HSE06 hybrid DFT run on AsBaO5Pd (space group C2/c) finished: calculated electronic band gap = 1.49 eV
r2SCAN meta-GGA run on stringhamite (CaCuSiO4·H2O) finished: calculated electronic band gap = 1.81 eV
HSE06 hybrid DFT run on Sr3Fe2TeO9 (space group P-3c1) finished: calculated electronic band gap = 4.06 eV
HSE06 hybrid DFT run on Ag2RhF5 (space group Cmcm) finished: calculated electronic band gap = 2.56 eV
HSE06 hybrid DFT run on MgAl2Si6O16 (space group P1) finished: calculated electronic band gap = 6.37 eV
r2SCAN meta-GGA run on TiNbCr (space group Imma) finished: calculated electronic band gap = 0.00 eV
HSE06 hybrid DFT run on C6H8Be2F6N4 (space group C2/c) finished: calculated electronic band gap = 4.77 eV
HSE06 hybrid DFT run on Er3PaS8Tl3 (space group R-3m) (remark: 4f levels left out) finished: calculated electronic band gap = 1.81 eV
r2SCAN meta-GGA run on F7Rb2Zn2 (space group Cmmm) finished: calculated electronic band gap = 0.00 eV
r2SCAN+U run on CsFeNaO3 (space group Cmcm) finished: calculated electronic band gap = 0.37 eV
r2SCAN+rVV10 run on C30H2F20O4Pt (space group P-1) finished: calculated electronic band gap = 1.58 eV
r2SCAN meta-GGA run on NiRhY3 (space group P2_1/m) finished: calculated electronic band gap = 0.00 eV